When the etch step (*O)3SiF + CF3(g) → (*O)2SiF(CF3) + *O• (CF3• breaking the Si-O back bond, from the Si side) on SiO$_2$(101) (α-cristobalite, 4.9 F/nm²) (1.63 nm² cell) is calculated with r²SCAN+rVV10, the length of the new silicon–carbon bond in the reaction product is 1.90 Å.
We ran ωB97X-D3(BJ) on the gas-phase ligand exchange TiHBr3 + BH3 → TiH2Br2 + BH2Br and found that its length of the reacting Ti–Br bond in the first reactant is 2.30 Å, its Mayer bond order of the reacting Ti-Br bond in the first reactant is 1.20, its Hirshfeld charge q_Ti in reactant 1 is 0.34 e, its B–H interatomic distance for the bond undergoing reaction in the second reactant is 1.20 Å, its MBO of the reacting B–H bond in reactant 2 is 0.98 and its Hirshfeld atomic charge q(B) in the second reactant is 0.18 e.
We ran r²SCAN+rVV10 on a polar tetragonal (P4mm) PbZr$_{0.5}$Ti$_{0.5}$O$_3$(001) slab between the (001) faces of two short-circuited gold electrodes (16 cation planes thick, ending in (Zr,Ti)O2 below and PbO above, ordered alloy, fcc Au strained to fit the film, abrupt single-domain model, polarized away from the top interface) (remark: not checked against measurements; sensitive to the k-mesh) and found that its electric flux density D at mid-thickness of the film is 67.0 μC/cm2.
When solute Nb atoms in hafnium carbide [Fm$\bar{3}$m, #225] (rich limits set by the pure elements or spontaneous vacancies, ignoring other compounds) is calculated with PBEsol on r²SCAN geometries (remark: not checked against measurements), the equilibrium interstitial diffusion activation energy Q in the Hf-rich limit, measured from its lowest-energy site is 11.51 eV and the equilibrium interstitial diffusion activation energy Q in the C-rich limit, measured from its lowest-energy site is 12.73 eV.
We ran r²SCAN on titanium diboride [P6/mmm, #191] (AlB2-type structure, in tension along [2-1-10], other stresses relaxed) and found that its volume strain ε$_V$ in tension at ε = 1% is 0.7 %, its volume strain ε$_V$ in tension at ε = 2.5% is 1.8 %, its volume strain ε$_V$ in tension at ε = 5% is 3.8 %, its volume strain ε$_V$ in tension at ε = 7.5% is 5.7 %, its volume strain ε$_V$ in tension at ε = 10% is 7.7 % and its volume strain ε$_V$ in tension at ε = 12.5% is 9.7 %.
When the reaction Al(CH3CH(CH2)CH3)(dmap)* → Al(dmap)* + CH3CH(CH2)CH3* on Al/Cu-terminated θ-CuAl2(101) (dmap: 1-dimethylamino-2-propoxide) is calculated with rev-vdW-DF2 (remark: this method puts whole depositions too far uphill), the reaction energy relative to isolated adsorbed species, without coadsorbate interactions is 0.13 eV.
We ran r²SCAN on r²SCAN+rVV10 geometries on the reaction Si-O + NH3 → Si-NH2 + H-O of one molecule with one Si-O bond in HfSiO$_4$ in the amorphous state (at one 1.62 Å bond picked as typical, with the attacked Si bonded to 4 O, and the leaving O to 2 Si at an angle of 133° to the bond) (remark: barely checked against measurements; a learned potential made the glass; other bonds change too; probably about 0.2 eV too low, to judge by coupled cluster on molecules; the search is unsure in glasses with a metal; includes the molecule's move from another atom, where it may react more easily; a higher saddle may lie on the way; the search may have missed a lower form) and found that its E$_a$ (from the molecule's lowest state next to the bond) is 1.53 eV.
When the reaction TiI4* + Si* → TiI3* + SiI* on Si/Ti-terminated C54-TiSi2(131) (axes a < b < c) is calculated with harmonic transition-state theory on rev-vdW-DF2 (remark: this method missed its lab check on barriers; a lower path, on which other bonds change too, may exist), the log10 k$_{fwd}$ (s⁻¹ per site, unit coverages) at 200 °C is -3.6, the log10 k$_{fwd}$ (s⁻¹ per site, unit coverages) at 300 °C is -0.8, the log10 k$_{fwd}$ (s⁻¹ per site, unit coverages) at 400 °C is 1.2 and the log10 of the backward rate constant in site⁻¹ s⁻¹ at 300 °C and unit coverages is -1.6.
When Na interstitial at the c-type screw TD in aluminum nitride [P6$_3$mc, #186] (Burgers vector [0001], line along [0001], lowest core structure found, one defect per 10.0 Å of line) is calculated with r²SCAN (remark: not checked against measurements), the charge transition level ε(+1/-1) at the dislocation core, relative to the bulk VBM is 2.16 eV and the bulk defect level (+1/-1) above E$_v$ is 4.78 eV.
When an O atom (of a hydroxyl; neighbours Ga at 2.02 Å (which has 5 O), In at 2.17 Å (6 O), In at 2.21 Å (6 O); H at 0.994 Å; 0.99 Å from the defect) at interstitial H (charge +1; as a hydroxyl; nearest metals Ga at 2.4 Å, Ga at 2.6 Å, Ga at 2.6 Å, In at 2.6 Å and In at 2.9 Å) in amorphous In-Ga-Zn oxide (In:Ga:Zn = 3:2:1) (1 eV broadening, energy scale calibrated to ZnO's measured peak) is calculated with LAK with a full core hole on r²SCAN geometries (remark: such values missed their lab check; a learned potential made the glass), the onset energy of the oxygen K-edge NEXAFS spectrum at the 0.25 Mb level is 533.89 eV, the O K-edge absorption centroid position in the 528–548 eV window is 540.01 eV, the 1st peak energy in O K-XANES (of 4 peaks) is 535.6 eV, the O K-edge XAS peak position (peak 2 of 4) is 537.9 eV, the O K-edge photoabsorption peak location (no. 3 of 4) is 539.9 eV and the O K-edge NEXAFS peak position (4th of 4) is 542.8 eV.
We ran r²SCAN on the point defect O$_{i}$ in rhenium [P6$_3$/mmc, #194] (most stable site, O next to 4 Re, O taken from H2O with release of H2) (remark: this method missed its lab check on heats of solution) and found that its solution energy E$_{sol}$ excluding zero-point energy is 2.51 eV and its heat of solution with zero-point correction is 2.33 eV.
We ran r²SCAN on a Ga atom (bonded to 6 O; 3.21 Å from the defect) at an O vacancy (charge 0; the missing O was bonded to 3 Ga; nearest metals Ga at 1.7 Å, Ga at 1.7 Å, Ga at 2.1 Å, Ga at 3.1 Å and Ga at 3.2 Å) in amorphous Ga2O3 (remark: not checked against measurements; a learned potential made the glass; with the core hole its sign may differ) and found that its Ga 1s binding energy shift without final-state effects, relative to the Ga average in the defect-free film is -0.25 eV and its defect-induced initial-state shift in the Ga 1s binding energy of the same atom is 0.07 eV.
When an ordered monolayer of the alcohol C8H18O (R-OH → RO* + H*, R = octyl, H* on a surface anion) on bare RuO2(110) is calculated with rev-vdW-DF2 (remark: this kind of calculation missed its lab check; r2SCAN+rVV10's magnetism here may be an artefact; at one density or more, protons moved, so the layer isn't quite the equation's product; at one density or more, without spin, though the layer may be magnetic), the packing density with the lowest energy per molecule among 2.55, 3.4 and 5.1 is 2.55 molecules/nm².
We ran HSE06 ΔSCF on r²SCAN geometries on the (La$_{Zr}$–Ti$_{Zr}$) defect complex in monoclinic zirconia (charge -1, atom: O with 3 Zr at 2.04 to 2.13 Å, 2.8 Å from the defect) (remark: such values missed their lab check) and found that its O 1s core-level shift relative to the same site in the perfect crystal is -0.87 eV and its O 1s core-level binding energy shift relative to the average over O sites in the perfect crystal is -0.62 eV.
When one H2 molecule in CaMgSi$_2$O$_6$ in the amorphous state (at one cell's bottleneck, in a ring of 4 Ca, 1 Mg, 1 Si and 6 O atoms, centred 1.93 Å from the nearest atom of the undisturbed glass, closest contact H to O 2.01 Å) is calculated with rev-vdW-DF2 on r²SCAN+rVV10 geometries (remark: not checked against measurements; a learned potential made the glass), the permeation barrier (highest point on the lowest-barrier path through the glass, relative to the free gas) is 0.83 eV and the diffusion barrier (highest point on the lowest-barrier path through the glass, relative to the lowest-energy site) is 0.82 eV.
We ran HSE06 on Co on Mo's site beside O on S's site in free-standing monolayer 2H-MoS2 (remark: such sites, shapes and spins missed their lab check) and found that its Bader charge of the O atom in charge state -2 is -1.09 e.
We ran ωB97X-D3(BJ) on the gas-phase oxidative addition RhCp + SiHCl3 → RhH(SiCl3)Cp (remark: an atom bridges the metal and another atom in the product) and found that its Rh Hirshfeld charge (product) is 0.19 e.
When Re on Mg's site in MgO [Fm-3m] (net spin 1 μB at charge 0 and 0 μB at charge -1) is calculated with r²SCAN (remark: such values missed their lab check), the energy released on relaxing charge state 0 from the equilibrium geometry of charge state -1 to its own is 1.13 eV, the electron–phonon coupling strength (Huang–Rhys factor) in charge state 0, from the geometry of charge state -1 is 15, the effective vibrational energy ħΩ of the charge 0 state along the 0/-1 configuration coordinate is 72 meV, the energy released on relaxing charge state -1 from the equilibrium geometry of charge state 0 to its own is 1.17 eV, the electron–phonon coupling strength (Huang–Rhys factor) in charge state -1, from the geometry of charge state 0 is 15 and the effective vibrational energy ħΩ of the charge -1 state along the 0/-1 configuration coordinate is 71 meV.
When the reaction O-H* + WF6 → O-WF5* + HF (first ligand exchange) on hydroxylated rutile-phase SnO$_2$(110) bearing 4.7 terminal and 4.7 bridging OH groups per nm² (1.29 nm² cell) is calculated with transition-state theory on r²SCAN+rVV10 (remark: this method missed its lab check on barriers; sensitive to the slab's thickness; the products lie above the transition state), the base-10 logarithm of the per-site rate (s⁻¹, per free site) of barrier crossing from the gas at 1 Torr and 300 °C is 4.3, the base-10 logarithm of the per-site rate (s⁻¹, per free site) of barrier crossing from the gas at 1 Torr and 400 °C is 3.8, the log10 of the rate constant in s⁻¹ from an intermediate at 100 °C is 2.6, the log10 of the rate constant in s⁻¹ from an intermediate at 200 °C is 4.9, the log10 of the rate constant in s⁻¹ from an intermediate at 300 °C is 6.4 and the log10 of the rate constant in s⁻¹ from an intermediate at 400 °C is 7.5.
We ran ωB97M-V//ωB97X-D3(BJ) on the gas-phase dissociation TaF4(NiPr2) → TaF4 + NiPr2 (remark: not checked against measurements) and found that its 0 K bond dissociation energy is 3.78 eV.
When the aqueous cleavage of the Si-N bond of Si(OSiH3)3-NHSiH3 (a cluster model of silicon oxynitride) by HF with H3PO4 (3 further explicit waters, etchant at 1 mol/L, its parts already together, associative path) is calculated with PBE0-D3(BJ)/SMD//B3LYP-D4 (remark: this method missed its lab check), the reactant-complex free energy at 25 °C, referenced to the free reactants is 23.0 kJ mol⁻¹, the free energy of TS1 with respect to the isolated reactants at 25 °C (Si–F formation with 2 H transfers) is 59.0 kJ mol⁻¹, the free energy ΔG of the reaction intermediate referenced to infinitely separated reactants (adduct, 25 °C) is 10.2 kJ mol⁻¹, the G$_{rel}$(TS2) at 25 °C (Si–N bond rupture, isolated reactants = 0) is 23.8 kJ mol⁻¹ and the product-complex free energy at 25 °C, referenced to the free reactants is -26.1 kJ mol⁻¹.
When the recoil ejection of OH from the surface of initially clean a-HfO$_2$ carrying 0.8 HBr per square nanometre (kick along the outward normal to the group OH as a whole, which has 2 O-Hf bonds to the surface and whose O lies 1.17 Å below the highest atom, 1.19 nm² cell at 0 K, one trajectory after a recoil of 8.44 eV) is calculated with r²SCAN molecular dynamics (remark: a learned potential made the glass), the potential energy change at 5.62 fs is 1.07 eV, the potential energy change at 11.84 fs is 2.77 eV, the potential energy change at 17.74 fs is 3.94 eV, the potential energy change at 25.74 fs is 4.86 eV, the potential energy change at 36.02 fs is 5.46 eV and the potential energy change at 47.8 fs is 6.13 eV.
We ran r²SCAN on a Σ5 (001) coincidence-site-lattice twist boundary decorated with ruthenium in body-centred cubic molybdenum (substituting for Mo, 1.01 solute atoms per nm²) and found that its nearest-neighbor Ru-Mo distance (shortest) is 2.47 Å, its q$_{Bader}$(Ru solute) is -0.88 e and its dilation normal to the GB plane relative to the clean GB is -0.02 Å.
When a short-circuited Mo(110)/ZrO$_2$(001)/Mo(110) capacitor with a polar Pca2_1 film (8 cation planes thick, bcc Mo strained to fit the film, abrupt single-domain model, polarization counted from cubic fluorite, with 1/2 O removed for each outermost cation at its top interface, polarized away from the top interface) is calculated with PBEsol with a finer k-mesh on r²SCAN+rVV10 geometries (remark: not checked against measurements; includes any change in the interface's reconstruction), the energy relative to the stoichiometric interface (O$_2$ reference at 0 K, uncorrected) is 4.28 eV per O removed.
When the dissociation step O$_2$(a) → 2 O(a) over Ir(111) with an acac surface density of 3.1 nm⁻² (1.61 nm² cell, acac: acetylacetonate) is calculated with harmonic transition-state theory on r²SCAN+rVV10//rev-vdW-DF2 (remark: the same calculation in rev-vdW-DF2 missed its lab check on clean surfaces' barriers; the layer rearranges into a lower form than its reference; an adsorbed state may be short-lived; the layer has a lower arrangement that the search missed; counts from the reactant's rearranged layer; the search may have missed a lower arrangement of the layer), the lg(k$_{fwd}$/s⁻¹) at 200 °C is 11.9, the lg(k$_{fwd}$/s⁻¹) at 300 °C is 12.1 and the lg(k$_{fwd}$/s⁻¹) at 400 °C is 12.3.
We ran harmonic transition-state theory on RPBE//rev-vdW-DF2 on the reaction cyclo[C(CH3)CH2CH2CHCH]* → MeCpH* + H* on Al-terminated D023-ZrAl3(110) (MeCpH: 1-methylcyclopentadiene) and found that its lg(k$_{fwd}$/s⁻¹) at 200 °C is 0.8, its lg(k$_{fwd}$/s⁻¹) at 300 °C is 3.0, its lg(k$_{fwd}$/s⁻¹) at 400 °C is 4.5 and its log10 of the backward rate constant in site⁻¹ s⁻¹ at 300 °C and unit coverages is 5.6.
When Ta(CH$_3$)$_3$(NH$_3$)Cl$_2$* → Ta(CH$_3$)$_3$(NH$_2$)Cl$_2$* + H* on the N-terminated ε-TaN(10$\bar{1}$1) surface is calculated with rev-vdW-DF2 (remark: this method missed its lab check; the barrier may be far too high, as the path may not begin at the reactant's lowest pose; only an estimate, as no saddle converged; further bonds break past the saddle), the activation energy from the adsorbed reactant is 1.42 eV.
We ran HSE06 on r²SCAN geometries on an O atom (bonded to 2 In and 1 Zn; 3.63 Å from the defect) at an O vacancy holding two H (charge 0; as two H on metals; the missing O was bonded to 3 In; nearest metals In at 2.0 Å, In at 2.3 Å, In at 2.5 Å, Zn at 2.9 Å and In at 3.4 Å) in non-crystalline In-Zn oxide of metal composition In:Zn = 5:1 (remark: such values missed their lab check; a learned potential made the glass) and found that its C_Q(¹⁷O) is 3.74 MHz.
When Hf(NMe2)4 adsorbed on bare β-Si3N4(10-10) (coverage 0.76 per nm², intact) is calculated with rev-vdW-DF2//r²SCAN+rVV10 (remark: not checked against measurements; at best metastable, as a reacted form is lower in r2SCAN+rVV10; a bond of the surface opens), the E$_{ad}$ (negative values indicate attraction to the surface) is -4.58 eV.
When a hydroxyl's H at interstitial H (charge +1) in non-crystalline Ga-Zn oxide of metal composition Ga:Zn = 2:1 is calculated with LAK on r²SCAN geometries (remark: such values missed their lab check, which had only other elements; a learned potential made the glass; some sites include a lasting rearrangement of the glass), the average absolute value of C_Q(²H) across 32 sites is 0.224 MHz, the smallest ²H NMR quadrupolar coupling magnitude C_Q in a set of 32 sites is 0.102 MHz, the max. absolute ²H QCC (C_Q, 32 sites) is 0.293 MHz, the 1σ scatter of absolute ²H C_Q values over 32 sites is 0.050 MHz, the mean magnitude of the nuclear quadrupole coupling constant C_Q of ²H over the 12 sites whose O is bonded to 2 Ga is 0.197 MHz and the avg. absolute ²H QCC (C_Q, 10 sites, attached O bonded to 1 Ga + 1 Zn) is 0.246 MHz.
When the aqueous equilibrium [Zr(C3H3O4)(OH)(H2O)4]²⁺ ⇌ [Zr(C3H2O4)(OH)(H2O)4]⁺ + H⁺ (ligand, in any protonation state: malonate) is calculated with ωB97M-V/SMD//B3LYP-D4 with 12 explicit outer waters (remark: this method missed its lab check; the method's mean absolute error on like measurements is 1.6 log units), the acid ionization constant (pK_a) at 25 °C is -0.8 and the standard reaction free energy ΔG° at 25 °C is -4.8 kJ mol⁻¹.
When a shorted capacitor of polar (Pca21) HfO2 (001) between Mo(110) electrodes (8 cation planes thick, bcc Mo strained to fit the film, abrupt single-domain model, polarization counted from cubic fluorite, with 1 O removed for each outermost cation at its top interface) is calculated with RPBE on r²SCAN+rVV10 geometries (remark: not checked against measurements; an energy is sensitive to the k-mesh), the energy asymmetry between the polar states, E(P$_{up}$) − E(P$_{down}$) is 0.43 J/m².